Computed values

According to ωB97X-D3(BJ), the transition state of the gas-phase reaction CH3CH2SH + Si(CH3)(OSiH3)3 → CH4 + Si(OSiH3)3(SCH2CH3) (singlet path; second reactant: a molecular model of a methyl; surface modeled: a low-k organosilicate) has a r_H–S (breaking bond) of 1.74 Å, a Mayer bond order of the breaking H–S bond of 0.38, a r_Si–C (breaking bond) of 2.11 Å, a Mayer bond order of the breaking Si–C bond of 0.65, a forming H–C bond length of 1.32 Å and a Mayer bond order of the incipient H···C bond of 0.41.
According to PBE0-D3(BJ)//ωB97X-D3(BJ), the RhO(OH)⁻ + OH channel of dissociative attachment to RhO(OH)2 in the gas phase (remark: not checked against measurements) has a thermochemical threshold Eth(0 K) of 0.77 eV.
At the PBEsol level, a single Rh adatom at a close-packed step on vicinal Ir(100) (remark: the same calculation in r2SCAN+rVV10 missed its lab check on barriers) shows an upper-terrace surface diffusion activation energy, hop mechanism of 1.041 eV, an activation energy for adatom hopping along the foot of the step of 0.945 eV, a step-descent barrier by hopping, from the upper step edge of 1.451 eV, an excess energy of the hop-down transition state over the terrace-hop transition state of 0.364 eV, an interlayer diffusion barrier by the exchange (push-out) mechanism, from the upper step edge of 1.599 eV and an ES barrier for descent by exchange, E_saddle(step) − E_saddle(terrace) of 0.513 eV.
According to PBEsol, t-ZrO2 (space group P42/nmc) co-doped with 6.25% Gd and 3.12% Ge on cation sites plus 1.56% compensating V_O per O site (zero pressure, one Zr29Gd2GeO63 SQS) (remark: not checked against measurements; 4f levels left out) has a calculated band gap (counting any defect levels) of 4.1 eV.